Computed values

Formula  Space group  Case  Functional  Remark  Result
Co₂NiPt₂  R3m  on the lattice of Co2NiAl2  PBEsol  -  elastic constant C44 25.18 GPa; largest spin moment on one atom 1.790 μB
Zr₃Ti₃Sn₂Ga  P6̄2m  -  PET-OMat-S (machine-learned potential)  -  elastic constant C44 78.98 GPa; Poisson's ratio (Hill average) 0.274; longitudinal speed of sound in a polycrystal 5.288 km/s; transverse speed of sound in a polycrystal 2.949 km/s; elastic Debye temperature 358.1 K
Ti₄GeC₂P  P6̄m2  -  PET-MAD-S 1.6 (machine-learned potential)  -  elastic constant C44 150.4 GPa; Poisson's ratio (Hill average) 0.217; longitudinal speed of sound in a polycrystal 7.614 km/s; transverse speed of sound in a polycrystal 4.577 km/s; elastic Debye temperature 642.4 K
TaRhCo₂  P4/mmm  -  PET-OMat-S (machine-learned potential)  -  elastic constant C44 178.7 GPa; Poisson's ratio (Hill average) 0.264; longitudinal speed of sound in a polycrystal 5.708 km/s; transverse speed of sound in a polycrystal 3.235 km/s; elastic Debye temperature 455.5 K
LiIr₂AuO₆  R3  -  MACE-MPA-0 (machine-learned potential)  -  elastic constant C44 60.89 GPa; Poisson's ratio (Hill average) 0.377; longitudinal speed of sound in a polycrystal 4.725 km/s; transverse speed of sound in a polycrystal 2.099 km/s; elastic Debye temperature 316.6 K
CsTmS₂  P6₃/mmc  -  MACE-MPA-0 (machine-learned potential)  -  elastic constant C44 24.36 GPa; Poisson's ratio (Hill average) 0.248; longitudinal speed of sound in a polycrystal 3.890 km/s; transverse speed of sound in a polycrystal 2.253 km/s; elastic Debye temperature 243.6 K
L21 TiCu₂Al  -  -  AM05  -  elastic constant C44 113.2 GPa; Poisson's ratio (Hill average) 0.304; longitudinal speed of sound in a polycrystal 6.094 km/s; transverse speed of sound in a polycrystal 3.233 km/s; elastic Debye temperature 454.7 K
Li₂TeI₆  R3̄  -  PET-MAD-S 1.6+D3(BJ) (machine-learned potential)  -  elastic constant C44 6.21 GPa; Poisson's ratio (Hill average) 0.230
CoPd₄Al₅  P4/mmm  -  MACE-MPA-0 (machine-learned potential)  -  elastic constant C44 83.47 GPa; Poisson's ratio (Hill average) 0.352; longitudinal speed of sound in a polycrystal 5.548 km/s; transverse speed of sound in a polycrystal 2.648 km/s; elastic Debye temperature 369.8 K
Heusler TiFe₂Sn  -  -  LDA  -  elastic constant C44 118.6 GPa; Poisson's ratio (Hill average) 0.273; longitudinal speed of sound in a polycrystal 6.522 km/s; transverse speed of sound in a polycrystal 3.646 km/s; elastic Debye temperature 515.3 K
Ca₃Ag₃As₂Sb  P6̄2m  -  PBEsol  -  elastic constant C44 43.23 GPa; Poisson's ratio (Hill average) 0.255; longitudinal speed of sound in a polycrystal 4.432 km/s; transverse speed of sound in a polycrystal 2.543 km/s; elastic Debye temperature 301.8 K
ordered Sn₀.₄Si₀.₂Ge₀.₄  R3m  -  SevenNet-0 (machine-learned potential)  -  elastic constant C44 11.30 GPa; Poisson's ratio (Hill average) 0.382; Vickers hardness (empirical estimate) 1.710 GPa; longitudinal speed of sound in a polycrystal 3.478 km/s; transverse speed of sound in a polycrystal 1.518 km/s; elastic Debye temperature 168.5 K
Cu₄Ag₅  I4/mmm  -  EAM (force field)  -  elastic constant C44 53.87 GPa; Poisson's ratio (Hill average) 0.364; longitudinal speed of sound in a polycrystal 4.138 km/s; transverse speed of sound in a polycrystal 1.911 km/s; elastic Debye temperature 258.9 K
In₅GaP₃Sb₃  P3m1  -  r²SCAN  -  elastic constant C44 24.47 GPa; Poisson's ratio (Hill average) 0.283; Vickers hardness (empirical estimate) 4.207 GPa; longitudinal speed of sound in a polycrystal 4.201 km/s; transverse speed of sound in a polycrystal 2.312 km/s; elastic Debye temperature 249.0 K
Co4Pt3  I4/mmm  -  EAM (force field)  doubtful: the cell is unstable against strain in DFT  elastic constant C44 98.44 GPa; Poisson's ratio (Hill average) 0.365; longitudinal speed of sound in a polycrystal 4.333 km/s; transverse speed of sound in a polycrystal 1.998 km/s; elastic Debye temperature 288.0 K
RuPt₈  I4/mmm  -  MACE-MPA-0 (machine-learned potential)  -  elastic constant C44 95.03 GPa; Poisson's ratio (Hill average) 0.370; longitudinal speed of sound in a polycrystal 4.221 km/s; transverse speed of sound in a polycrystal 1.917 km/s; elastic Debye temperature 258.3 K
CsCl-type InY  -  -  PBEsol  -  elastic constant C44 51.10 GPa; Poisson's ratio (Hill average) 0.338
La₂Pt₅Si₂  P4/mmm  -  PET-OMat-S (machine-learned potential)  -  elastic constant C44 53.27 GPa; Poisson's ratio (Hill average) 0.401; longitudinal speed of sound in a polycrystal 3.537 km/s; transverse speed of sound in a polycrystal 1.438 km/s; elastic Debye temperature 182.0 K
Fe₄PtPd₃  P4/mmm  -  PET-OMat-S (machine-learned potential)  -  elastic constant C44 100.0 GPa; Poisson's ratio (Hill average) 0.278; longitudinal speed of sound in a polycrystal 4.804 km/s; transverse speed of sound in a polycrystal 2.662 km/s; elastic Debye temperature 367.7 K
Bi3MnFeSb3O14  R-3m  -  PET-OMat-S (machine-learned potential)  not the ground state  elastic constant C44 78.52 GPa; Poisson's ratio (Hill average) 0.286; longitudinal speed of sound in a polycrystal 5.662 km/s; transverse speed of sound in a polycrystal 3.099 km/s; elastic Debye temperature 433.2 K
InIrF6  R-3  -  PET-MAD-S 1.6 (machine-learned potential)  -  elastic constant C44 43.57 GPa; Poisson's ratio (Hill average) 0.269; longitudinal speed of sound in a polycrystal 3.420 km/s; transverse speed of sound in a polycrystal 1.923 km/s; elastic Debye temperature 270.2 K
VCoSi  R-3m  -  SevenNet-l3i5 (machine-learned potential)  -  elastic constant C44 41.30 GPa; Poisson's ratio (Hill average) 0.452; longitudinal speed of sound in a polycrystal 6.156 km/s; transverse speed of sound in a polycrystal 1.818 km/s; elastic Debye temperature 258.9 K
IrRu4Ag  P3m1  on the lattice of IrCo4Ag  MACE-MPA-0 (machine-learned potential)  -  elastic constant C44 162.2 GPa; Poisson's ratio (Hill average) 0.330; longitudinal speed of sound in a polycrystal 7.295 km/s; transverse speed of sound in a polycrystal 3.675 km/s; elastic Debye temperature 523.6 K
CaCuPH  P63mc  -  MACE-MPA-0 (machine-learned potential)  -  elastic constant C44 33.12 GPa; Poisson's ratio (Hill average) 0.294; longitudinal speed of sound in a polycrystal 5.561 km/s; transverse speed of sound in a polycrystal 3.005 km/s; elastic Debye temperature 398.4 K
Y₆Cu₂ZnAg₃  I4mm  -  SevenNet-l3i5 (machine-learned potential)  -  elastic constant C44 18.69 GPa; Poisson's ratio (Hill average) 0.362; longitudinal speed of sound in a polycrystal 3.806 km/s; transverse speed of sound in a polycrystal 1.768 km/s; elastic Debye temperature 208.4 K
Cu₂AuAl  P4/mmm  on the lattice of Pd2AuAl  SOGGA  -  elastic constant C44 57.44 GPa
ordered YPt₂In₀.₅Ga₀.₅  P3̄m1  -  PET-OMat-S (machine-learned potential)  -  elastic constant C44 42.20 GPa; Poisson's ratio (Hill average) 0.346; longitudinal speed of sound in a polycrystal 3.833 km/s; transverse speed of sound in a polycrystal 1.859 km/s; elastic Debye temperature 229.6 K
LiNbCoAl  F4̄3m  -  PBEsol  -  elastic constant C44 115.3 GPa; median energy of the optical transitions 2.146 eV; Poisson's ratio (Hill average) 0.235; longitudinal speed of sound in a polycrystal 6.934 km/s; transverse speed of sound in a polycrystal 4.080 km/s; elastic Debye temperature 574.4 K
ZrSiC₂  P6₃mc  -  PET-OMAD-S (machine-learned potential)  -  elastic constant C44 32.43 GPa; Poisson's ratio (Hill average) 0.338; longitudinal speed of sound in a polycrystal 7.229 km/s; transverse speed of sound in a polycrystal 3.575 km/s; elastic Debye temperature 505.2 K
Ca₂Mo₂NO₅  P4/mmm  -  MACE-MPA-0 (machine-learned potential)  -  elastic constant C44 54.32 GPa; Poisson's ratio (Hill average) 0.334; longitudinal speed of sound in a polycrystal 7.154 km/s; transverse speed of sound in a polycrystal 3.571 km/s; elastic Debye temperature 508.3 K
MgScAg₂  P4/mmm  -  PET-OMat-S (machine-learned potential)  -  elastic constant C44 37.94 GPa; Poisson's ratio (Hill average) 0.329; longitudinal speed of sound in a polycrystal 4.064 km/s; transverse speed of sound in a polycrystal 2.051 km/s; elastic Debye temperature 254.0 K
Cd₃Y₃AgCuZn  P6̄  -  PET-OMat-S (machine-learned potential)  -  elastic constant C44 39.53 GPa; Poisson's ratio (Hill average) 0.323; longitudinal speed of sound in a polycrystal 3.866 km/s; transverse speed of sound in a polycrystal 1.978 km/s; elastic Debye temperature 234.6 K